Calculations on PbS3 (P21/m) with perturbation theory (r²SCAN) yield a clamped-ion permittivity ε_∞ used for AMSET transport calculations of 11.7.

Calculations on CuAgO2 (C2/m) with HSE06 yield a total magnetic moment per atom of 0.0 Bohr magnetons per atom.

Calculations on BiSnTe3 (R-3) with HSE06 (remark: without spin-orbit coupling) yield a computed VBM–CBM gap of 0.6 eV.

Calculations on RhVB3 (Cmcm) with r²SCAN yield a formation energy per atom of -0.6 eV/atom.

Calculations on Mg4B6O13 (I-43m) with first-order quasi-harmonic phonons in HSE06 (with r²SCAN's k-mesh correction) yield a quasi-harmonic atomic volume at room temperature (HSE06) of 9.17 Å³/atom and a fraction of the positive expansion contribution compensated by NTE modes (mode Grüneisen parameter γ_i < 0) at room temperature, calculated with HSE06 of 12 %.

Calculations on CuAu-I ordered GaInAs2 with r²SCAN yield a theoretical density of 5.44 g/cm3, a ΔE vs. competing phases of 24 meV/atom and a cohesive energy of 3.14 eV/atom.

With r²SCAN+rVV10, we obtain for AlInP2 (P-4m2) a formation energy per atom of -0.5 eV/atom.

With r²SCAN, we obtain for the (001) surface of Cs3GaS3 (C2/m) a specific surface energy of 0.2 J/m^2.

With r²SCAN+rVV10, we obtain for the (101) face of PdYGeSi (Cmcm) a specific surface energy of 1.4 J/m^2.

Calculations on Sn2TiGeO6 (R3m) with r²SCAN yield a formation energy per atom of -1.9 eV/atom.

Calculations on Lu3Ga5O12 (Ia-3d) with r²SCAN+rVV10 yield a total magnetic moment per atom of 0.0 Bohr magnetons per atom.

Calculations on CoMgB4 (Pbam) with PBEsol yield an electrical resistivity of a square nanowire 8 nm wide at room temperature of 49.0 μΩ·cm.